Formula & Case & Theory & Remark & Result \\
\hline
pristine (010) facet of Pnma NiSi (smallest lattice constant b) & surface Ni atom (bonded to 6 Si; 1.4 Å below the surface's top heavy atom; one of 4 alike) & RPBE ΔSCF on r²SCAN+rVV10 geometries & its lab check passed, but had no case like this; the thin slab distorts; the surface is metastable, as it has a lower form; its calibration, in a metal, may not carry over & core-level Ni 2p3/2 binding energy (from the Fermi level, calibrated to one measured line) 853.43 eV \\
bare NiAl(110) & surface Ni atom (bonded to 6 Al and 4 Ni, and to Mg of the adsorbate; 0.1 Å below the adsorbate-free surface's top heavy atom; one of 2 alike) beside intact adsorbed MgCp2, coverage 1.08 per nm² & PBEsol ΔSCF on r²SCAN+rVV10 geometries & its lab check passed, but had no case like this; partly dissociated, with a bond stretched by over 18% & core-level Ni 2p3/2 binding energy (from the Fermi level, calibrated to one measured line) 852.67 eV; core-level Ni 2p3/2 binding-energy shift (relative to the substrate's own line) -0.20 eV \\